Compound, System, Method, Remark, Result
amorphous SiOₓ with x = 1.5 (modelled as Si44O66), "one He atom, at one cell's bottleneck, in a ring of 8 Si and 7 O atoms, centred 1.93 Å from the nearest atom of the undisturbed glass, closest contact He to O 2.25 Å", PBE0-D3(BJ) on r2SCAN+rVV10 geometries, not checked against measurements; the glass is a bond-switching model, "E_a for permeation (highest transition state on the easiest route through the glass vs. the free gas) 0.48 eV; diffusion barrier (highest point on the lowest-barrier path through the glass, relative to the lowest-energy site) 0.53 eV"
vitreous GeS2, "one HF molecule, at one cell's bottleneck, in a ring of 8 Ge and 8 S atoms, centred 2.41 Å from the nearest atom of the undisturbed glass, closest contact H to S 1.97 Å", rev-vdW-DF2 on r2SCAN+rVV10 geometries, not checked against measurements; a learned potential made the glass, "E_a for permeation (highest transition state on the easiest route through the glass vs. the free gas) 0.01 eV; diffusion barrier (highest point on the lowest-barrier path through the glass, relative to the lowest-energy site) 0.43 eV"
vitreous HfAl2O5, "one H2 molecule, at one cell's bottleneck, in a ring of 3 Al, 2 Hf and 5 O atoms, centred 1.85 Å from the nearest atom of the undisturbed glass, closest contact H to O 1.79 Å", r2SCAN on r2SCAN+rVV10 geometries, "not checked against measurements; a learned potential made the glass; for the intact gas, which may also react with the glass", "E_a for permeation (highest transition state on the easiest route through the glass vs. the free gas) 1.50 eV; diffusion barrier (highest point on the lowest-barrier path through the glass, relative to the lowest-energy site) 1.25 eV"
non-crystalline SiOₓ of composition x = 1.75 (Si40O70 cell), "one N2 molecule, at one cell's bottleneck, in a ring of 7 Si and 6 O atoms, centred 2.38 Å from the nearest atom of the undisturbed glass, closest contact N to O 2.63 Å", rev-vdW-DF2 on r2SCAN+rVV10 geometries, not checked against measurements; the glass is a bond-switching model, "E_a for permeation (highest transition state on the easiest route through the glass vs. the free gas) 0.55 eV; diffusion barrier (highest point on the lowest-barrier path through the glass, relative to the lowest-energy site) 0.82 eV"
vitreous CaMgSi2O6, "one Ar atom, at one cell's bottleneck, in a ring of 2 Ca, 3 Si and 5 O atoms, centred 1.09 Å from the nearest atom of the undisturbed glass, closest contact Ar to O 2.67 Å", r2SCAN+rVV10, not checked against measurements; a learned potential made the glass; bonds of the glass change; a lower path may be missing, "E_a for permeation (highest transition state on the easiest route through the glass vs. the free gas) 3.48 eV; diffusion barrier (highest point on the lowest-barrier path through the glass, relative to the lowest-energy site) 2.76 eV; permeation-barrier zero-point correction ΔE_ZPE 0.03 eV"
amorphous ZrSiO4, "one Ar atom, at one cell's bottleneck, in a ring of 3 Zr, 3 Si and 6 O atoms, centred 0.77 Å from the nearest atom of the undisturbed glass, closest contact Ar to O 2.54 Å", PBE0-D3(BJ) on r2SCAN+rVV10 geometries, not checked against measurements; a learned potential made the glass; bonds of the glass change, "E_a for permeation (highest transition state on the easiest route through the glass vs. the free gas) 3.80 eV; diffusion barrier (highest point on the lowest-barrier path through the glass, relative to the lowest-energy site) 3.32 eV"
amorphous SiO2 structure of typical density obtained via bond-switching moves, "one HCl molecule, at one cell's bottleneck, in a ring of 7 Si and 7 O atoms, centred 2.36 Å from the nearest atom of the undisturbed glass, closest contact H to O 1.47 Å", r2SCAN+rVV10, not checked against measurements; the glass is a bond-switching model, "E_a for permeation (highest transition state on the easiest route through the glass vs. the free gas) 0.97 eV; diffusion barrier (highest point on the lowest-barrier path through the glass, relative to the lowest-energy site) 1.40 eV; permeation-barrier zero-point correction ΔE_ZPE 0.07 eV"
amorphous Ga2O3, "one Kr atom, at one cell's bottleneck, in a ring of 6 Ga and 6 O atoms, centred 1.23 Å from the nearest atom of the undisturbed glass, closest contact Kr to O 2.53 Å", r2SCAN+rVV10, not checked against measurements; a learned potential made the glass; bonds of the glass change; a lower path may be missing, "E_a for permeation (highest transition state on the easiest route through the glass vs. the free gas) 5.53 eV; diffusion barrier (highest point on the lowest-barrier path through the glass, relative to the lowest-energy site) 4.05 eV; permeation-barrier zero-point correction ΔE_ZPE 0.02 eV"
organosilica glass (SiCOH) with equimolar CH3 and Si (model composition Si22C22O33H66), "one Cl2 molecule, at the migration bottleneck of one glass model, centred 1.33 Å from the nearest atom before gas insertion, tightest contact 2.53 Å from guest Cl to host H", rev-vdW-DF2 on r2SCAN+rVV10 geometries, "not checked against measurements; the glass is a bond-switching model; for the intact gas, which may also react with the glass; a lower path may be missing", "E_a for permeation (highest transition state on the easiest route through the glass vs. the free gas) 0.61 eV; diffusion barrier (highest point on the lowest-barrier path through the glass, relative to the lowest-energy site) 0.93 eV"
vitreous SnO2, "one Ar atom, at one cell's bottleneck, in a ring of 5 Sn and 5 O atoms, centred 1.1 Å from the nearest atom of the undisturbed glass, closest contact Ar to O 2.54 Å", rev-vdW-DF2 on r2SCAN+rVV10 geometries, not checked against measurements; a learned potential made the glass; bonds of the glass change; a lower path may be missing, "E_a for permeation (highest transition state on the easiest route through the glass vs. the free gas) 4.70 eV; diffusion barrier (highest point on the lowest-barrier path through the glass, relative to the lowest-energy site) 2.54 eV"
porous OSG low-k dielectric (SiCOH) with Si:CH3 = 3:2 (represented by Si27C18O45H54), "one NO molecule, at the migration bottleneck of one glass model, centred 2.66 Å from the nearest atom before gas insertion, tightest contact 2.71 Å from guest N to host H", PBE0-D3(BJ) on r2SCAN+rVV10 geometries, "not checked against measurements; the glass is a bond-switching model; the search can miss sites where the gas takes an electron or reacts; the top is approximate, as no saddle converged", "E_a for permeation (highest transition state on the easiest route through the glass vs. the free gas) -0.18 eV; diffusion barrier (highest point on the lowest-barrier path through the glass, relative to the lowest-energy site) 0.03 eV"
vitreous LaAlO3, one H2O molecule, rev-vdW-DF2 on r2SCAN+rVV10 geometries, "not checked against measurements; a learned potential made the glass; for the intact gas, which may also react with the glass; may be too low, as a cell with no path isn't counted; in some cells the gas reacts beyond the saddle, or one of the path's saddles is unconfirmed, so the barrier may be too low, or a lower path may be missing", "barrier to permeation (highest point of the easiest path through the glass, relative to the free gas, median from one cell) 1.64 eV; barrier to diffusion (highest point of the easiest path through the glass, relative to the lowest site, median from one cell) 2.60 eV"